Simulation summary

Task: estimate the ωB97M-V/SMD//B3LYP-D4 result for the silicon nitride wet-etch step in which aqueous HF with acetic acid breaks the Si-N bond of the model cluster Si(NH<sub>2</sub>)<sub>2</sub>(OH)-NHSiH<sub>3</sub> (3 further explicit waters, etchant at 1 mol/L, its parts already together, associative path) (remark: this method missed its lab check).
Answer: free energy of the pre-reaction complex with respect to the isolated reactants at 25 °C -21.0 kJ/mol, Gibbs free energy of the first transition state (Si-F bond formation) relative to the separated reactants at 25 °C -1.9 kJ/mol, Gibbs free energy at 25 °C of adduct intermediate Int1 referenced to the infinitely separated reactants -48.2 kJ/mol, ΔG of the second intermediate vs. separated reactants (adduct, 25 °C) -68.5 kJ/mol, G(TS3, Si-O forming) − G(separated reactants) at 25 °C -38.3 kJ/mol and free energy of adduct intermediate IM3 with respect to the isolated reactants at 25 °C -59.5 kJ/mol

Q: What does r²SCAN+rVV10 with HSE06 band edges give for a N-on-Se substitution (N<sub>Se</sub>) in α-germanium(II) selenide (remark: not converged with the cell's size; this method missed its lab check)?
A: The acceptor ionization energy (0/-) is 0.19 eV and the acceptor level (0/-) below E<sub>c</sub> is 1.16 eV.